We ran DD-PBE0 on HSE06 geometries on a Zn-for-Si substitution (ZnSi) in 4H-SiC (4H polytype, charge -1, spin 1/2, on the hexagonal site of Si, about Cs symmetry, nucleus: C with 4 Si at 1.88 to 1.89 Å, 2.94 Å from the atom with the most spin) and found that its ¹³C Fermi contact term a is 8.71 MHz, its axial component b of the carbon-13 hyperfine tensor (A∥ = a + 2b) is 3.96 MHz and its ∫(ρ↑ − ρ↓) dV over the atom's Voronoi cell is 0.035 electrons.
We ran r2SCAN-D4//ωB97X-D3(BJ) on the gas-phase dissociative ionization e⁻ + PH2(NHtBu) → PH(NHtBu) + H⁺ + 2 e⁻ (remark: not checked against measurements) and found that its thermochemical threshold at 0 K is 16.63 eV.
When the gas-phase reaction BEt3 → BHEt2 + C2H4 is calculated with ωB97M-V//PBE0-D3(BJ) (remark: not checked against measurements), the reaction enthalpy at 298 K is 138.9 kJ mol⁻¹, the Gibbs free energy of reaction at 298 K and 1 bar is 88 kJ mol⁻¹, the Gibbs free energy of reaction at 500 K and 1 bar is 53 kJ mol⁻¹ and the Gibbs free energy of reaction at 700 K and 1 bar is 18 kJ mol⁻¹.
We ran transition-state theory on r2SCAN+rVV10 on the reaction C6H9* + H2O → hexyne + OH* at a full inhibitor layer of 3-hexyne (bound by hexyne → C6H9* + ½ H2; 2.8 per nm²) on clean TiN (100) facet (1.78 nm² cell, gas at 10 Pa) (remark: this method missed its lab check on layers' densities and losses) and found that its log10[k_des(product) (s⁻¹)] at 250 °C is 7.0 and its log10 of the probability of reaction per gas-surface collision at 250 °C is 0.0.
When a Fe-for-Si substitution (FeSi) in beta-Si3N4 [P63/m] (in the growth that favours it most, with chemical potentials relative to the elements of 0 eV for Fe and -1.6 eV for Si) is calculated with r2SCAN with HSE06 band edges (remark: not converged with the cell's size; the defect may not keep this charge in a larger cell; not checked against measurements), the defect formation energy at the valence band maximum (q = +2) is 2.99 eV.
When SiGe (F-43m) with Al on 6.25% of the Ge sites (1.5×10²¹ cm⁻³) (ordered alloy, periodic array of neutral dopants, at the undoped r2SCAN lattice, no spin-orbit coupling) is calculated with HSE06 on r2SCAN geometries (remark: not checked against measurements), the change in VBM energy due to doping, with the host atom cores as reference is 0.162 eV, the Bloch character retained by the valence band edge is 96 %, the Al contribution to the valence band maximum is 3.4 %, the energy shift of the bottom of the conduction band on doping, with the cores of the host atoms lined up is 0.066 eV, the conduction-band-edge spectral weight after doping is 98 % and the percentage contribution of aluminum to the conduction band minimum (CBM) is 1.8 %.
When gaseous AlOCl (name: chlorooxoaluminium) is calculated with ωB97X-D3(BJ), the stockholder (Hirshfeld) charge on Al is 0.71 e, the stockholder (Hirshfeld) charge on O is -0.58 e and the stockholder (Hirshfeld) charge on Cl is -0.13 e.
We ran ωB97M(2)//PBE0-D3(BJ) on the gas-phase reaction InMe(NMe2)2 → In(NMe2)2 + Me (remark: not checked against measurements) and found that its reaction enthalpy for bond cleavage at 298 K is 269.4 kJ mol⁻¹.
When an isolated pair of neutral Cu and Pt atoms (lowest electronic state found, relative to the separate atoms) is calculated with scalar-relativistic LDA (remark: not checked against measurements), the interaction energy at a separation of 0.35 Å is 7903.9 eV, the interaction energy at a separation of 0.4 Å is 5361.4 eV, the interaction energy at a separation of 0.45 Å is 3767.0 eV, the interaction energy at a separation of 0.5 Å is 2708.6 eV, the interaction energy at a separation of 0.6 Å is 1426.5 eV and the interaction energy at a separation of 0.7 Å is 774.5 eV.
When the gas-phase dissociation ZnEt(iPr) → ZnEt + iPr is calculated with ωB97M-V//ωB97X-D3(BJ) (remark: not checked against measurements), the BDE at 0 K is 2.59 eV.
We ran rev-vdW-DF2 on BCl2 adsorbed on Ru(0001) (remark: some starts fell apart, so it may be short-lived) and found that its minimum bond length from adsorbed-species chlorine to surface ruthenium is 2.49 Å, its minimum bond length from adsorbed-species boron to surface ruthenium is 2.08 Å and its intra-adsorbate Cl–B bond length is 1.89 Å.
When Li diffusing interstitially in NiSi [Pnma] (axes b < a < c) is calculated with r2SCAN (remark: not checked against measurements), the migration energy along [010] is 1.24 eV, the migration barrier within the (100) plane is 1.30 eV, the migration energy for three-dimensional diffusion is 1.45 eV and the solution energy at the highest saddle point, relative to bulk Li is 2.85 eV.